First-principles data

According to RPBE, magnesium diffusion in the Ru lattice (remark: the same calculation in r2SCAN missed its lab check) has a migration barrier of the Mg_Ru–V_Ru complex of 2.16 eV.